Simulation summary

Q: What does DFT-PBEsol give for the AlBInSb₃ (0 1 0) surface (#44) (4.2 Å thick)?
A: The surface energy is 0.5 J/m².

Q: What does DFT-HSE06 give for the AlAu₃Ga₂ (0 0 1) surface (#59) (10.5 Å thick) (remark: doubtful: it includes the strain energy of another functional's geometry)?
A: The surface energy is 0.7 J/m².